Calculated properties

orthorhombic Zr₃GaO in #63, (100) surface plane, 6.9-Å-thick slab / DFT (LDA) (remark: doubtful: it includes the strain energy of another functional's geometry) / surface energy 2.10 J/m2
YbZn2As2 in P-3m1, (11-20) surface, 8.3 Å film / DFT-PBEsol / surface energy 0.81 J/m2
CaYIr in F-43m, (110) surface, 7.1 Å film / N12-SX (remark: doubtful: it includes the strain energy of another functional's geometry) / surface energy 0.97 J/m2
Sc3CoIn in P63/mmc, (10-10) surface, 17.7 Å film / DFT-HSE06 (remark: doubtful: it includes the strain energy of another functional's geometry) / surface energy 0.99 J/m2
trigonal Zr₂Ni₄GaSb in #164, (10-10) surface plane, 7.1-Å-thick slab / DFT-PBEsol / surface energy 2.35 J/m2
CaRuNiSi2 in I-4m2, (100) surface, 7.9 Å film / MACE-MPA-0 (machine-learned potential) / surface energy 1.48 J/m2
BaPdAgZn in R3m, (11-20) surface, 9.0 Å film / DFT-r2SCAN / surface energy 0.73 J/m2
CrAl2 in I41/amd, (001) surface, 17.3 Å film / DFT-PBEsol / surface energy 1.80 J/m2